## LaNiAu₂ (space group Cmcm)
vdW-DF-C09 results
D(E) averaged from about 0.2 eV below to about 0.2 eV above EF: 0.540 states/eV per atom

## Hf₃ZnGa₃ (space group C2/m), Ge at the Ga position (Ge_Ga) (next to 1 Ga, 5 Hf and 3 Zn), 1/18 substitution
LDA results
remark: doubtful: it includes the strain energy of another functional's geometry
substitution energy E_sub: -0.10 eV

## SrCaZrPbO₆ (space group R3)
r2SCAN results
formation energy: -2.75 eV per atom

## WP₂ (space group C2/m)
HSE03 results
D(E) averaged from about 0.4 eV below to about 0.4 eV above EF: 0.251 states/eV per atom

## Ba₃Pt₇Cu₂ (space group R3̄m), neutral Pt-on-Cu antisite (Pt_Cu), 36-atom simulation cell
r2SCAN results
average displacement of first-nearest-neighbor atoms away from the defect site: 0.070 Å
largest host-atom relaxation distance: 0.081 Å

## InGaZnO₄ (space group R3m), As at the Ga position (As_Ga), 1/4 substitution
DD-r2SCANH results
calculated max. energy gap near EF: 2.472 eV
calculated E_gap (HOMO-LUMO): 2.472 eV
observed: undoped InGaZnO4 (phase not stated): band gap = 3.4 eV

## W2N3 (space group P63/mmc), B substituting for N (3-fold site), 1 in 24
PET-OMAD-S (machine-learned potential) results
remark: doubtful: it includes the strain energy of another functional's geometry
substitution energy E_sub: -3.79 eV

## Nb₄Mo₂SiGe₃ (space group Amm2)
PET-OMat-S (machine-learned potential) results
mean atomic volume: 16.3 Å³ per atom

## ZrVN₂ (space group P3m1)
PBEsol+DMFT results
remark: doubtful: the run may have ended in a false, metastable or unconverged electronic or spin state
largest screened d-shell local moment in the paramagnetic phase: 1.859 μB
largest unscreened (instantaneous) d-shell local moment: 2.389 μB

## HfZr₂SiC₄ (space group P3m1), (112̄0) surface, 8.6 Å thick
PBEsol results
E_vac − E_CBM: 2.68 eV

## MgSnC₂O₆ (space group R3̄)
HSE06 results
calculated max. energy gap near EF: 4.900 eV
calculated E_gap (HOMO-LUMO): 4.900 eV

## SrCaLa₂In₄ (space group R3̄m), Ga at the In position (Ga_In) (14-fold site), 1/16 substitution
r2SCAN results
D(E) averaged from about 0.4 eV below to about 0.4 eV above EF: 0.614 states/eV per atom

## Nb4ZnC2P (space group P-6m2), Ga substituting for Zn, 1 in 4
r2SCAN results
lattice constant a: 3.236 Å
cell parameter along the c axis: 12.45 Å
mean dopant–neighbour distance over the 6 closest atoms: 2.838 Å
change in average atomic volume: -0.099 %

## CdCl₂ (space group R3̄m), free-standing 2D crystal, 1-layer slab
LDA results
cleavage energy: 0.22 J m⁻²

## V₃W₅ (space group Im3̄m)
HSE06 results
D(E) averaged from about 0.4 eV below to about 0.4 eV above EF: 0.511 states/eV per atom

## Sr₄In₂Ga (space group R3̄m)
r2SCAN results
mean atomic volume: 37.0 Å³ per atom

## IrB (space group Cmcm), Co substituting for Ir, 1 in 16
BEEF-vdW results
D(E) averaged from about 0.4 eV below to about 0.4 eV above EF: 0.152 states/eV per atom

## LaPd₄Zn (space group Cmmm), neutral Zn vacancy defect (Vac_Zn), 36-atom simulation cell
PBEsol results
D(E) averaged from about 0.4 eV below to about 0.4 eV above EF: 0.429 states/eV per atom

## Hf₄S₃Se₃Te₂ (space group P1), neutral Te-on-Se antisite (Te_Se) (site 2 of 3), 24-atom simulation cell
r2SCAN+D3(BJ) results
D(E) averaged from about 0.4 eV below to about 0.4 eV above EF: 0.174 states/eV per atom

## CdHg₃Te₄ (space group P4̄m2), neutral Te vacancy defect (Vac_Te) (next to 2 Cd and 2 Hg), 32-site supercell, all Δμ = 0 relative to the elemental phases
HSE06 results
remark: doubtful: it includes the strain energy of another functional's geometry
formation enthalpy: 2.42 eV

## TiIrCoAl (space group F4̄3m), Fe at the Ir position (Fe_Ir), 1/8 substitution
r2SCAN results
remark: doubtful: the average over energy may be far from the value at the Fermi level itself, and can even change the other way
spin polarization P close to the Fermi level: 86.11 %

## vacancy-ordered double perovskite Rb₂PdBr₆, (110) surface, 3.6 Å thick
r2SCAN results
specific surface energy: 0.14 J m⁻²

## Zr₂Zn₂GaAl, film, in (112̄0) orientation,, ~8 Å thick, outermost Al replaced by Mg
r2SCAN results
D(E) averaged from about 0.2 eV below to about 0.2 eV above EF: 0.590 states/eV per atom

## SrSn₂Ge₂ (space group P3̄m1), (112̄0) surface, 9.6 Å thick
MS0 results
E_vac − EF: 3.78 eV

## Sr₈AuAs₅ (space group I4̄), La at the Sr position (La_Sr) (site 2 of 2), 1/16 substitution
PBEsol results
remark: doubtful: the result may have an error that comes from the set-up or the analysis
maximum site-projected spin moment: 0.086 μB

## RbNaPtF₆ (space group P312), neutral Ar interstitial defect (Arᵢ), 27-atom simulation cell
DSH results
calculated max. energy gap near EF: 9.373 eV
calculated E_gap (HOMO-LUMO): 9.373 eV

## AgCu₈ (space group C2/m)
HSE06 results
D(E) averaged from about 0.4 eV below to about 0.4 eV above EF: 0.225 states/eV per atom

## Zn₃CdHgSeTe₄ (space group Pm)
PET-OMat-S (machine-learned potential) results
mean atomic volume: 31.1 Å³ per atom

## ScPdP (space group P-62m), (10-10) surface, 5.7 Å film
HISS results
E_vac − EF: 3.12 eV

## RbCaCl3 (space group R3c), (11-20) surface, 15.1 Å film
PBEsol+D3 results
calculated direct band gap: 4.930 eV

## Ca₂Nb₃O₈ (space group C2/m), neutral Nb vacancy defect (Vac_Nb) (site 2 of 2), 26-atom simulation cell
r2SCAN results
remark: doubtful: a missing or small moment may come from starting with too little spin, or none
D(E) averaged from about 0.4 eV below to about 0.4 eV above EF: 0.098 states/eV per atom

## Y₂Sc₃GaN₆ (space group C2/m)
HISS results
calculated energy gap: 1.94 eV